Computed values

Formula  Space group  Theory  k_film(365 nm)  Real part of the film's complex refractive index at 365 nm
CoBe4Al  F-43m, No. 216  r2SCAN with the gap of HSE06, with independent particles  2.69  3.85
half-Heusler MgAgAs  -  r2SCAN, with independent particles  2.73  3.99
Ta2NbVIr4Ge4  I-42m, No. 121  r2SCAN with the gap of HSE06, with independent particles  2.38  4.11
NaPb2LaSnSe5  Cm, No. 8  r2SCAN with the gap of HSE06, with independent particles  2.31  3.82
HfRu3C  Pm-3m  r2SCAN, with independent particles  3.82  4.66
Y2GeSe  R-3m  r2SCAN, with independent particles  1.57  2.65
skutterudite Sn3Ir2Te3  R-3  r2SCAN with the gap of HSE06, with independent particles  2.84  4.08